First-principles data

- Hf2WTiO8 (Imm2): DFT-PBEsol (remark: without LO-TO splitting) top zone-centre optical mode 760 cm⁻¹
- ordered In0.8Al0.2P0.8Sb0.2 (Cm): DFT-PBEsol (remark: doubtful: it relaxed to a cell whose proportions differ from the given one's by over 8%; without LO-TO splitting) top zone-centre optical mode 418 cm⁻¹
- Sc4FeRh3 (I4/mmm): PET-OMat-S (machine-learned potential) (remark: without LO-TO splitting) top zone-centre optical mode 317 cm⁻¹
- VPd3 (Pm-3m): DFT-PBEsol (remark: without LO-TO splitting) top zone-centre optical mode 222 cm⁻¹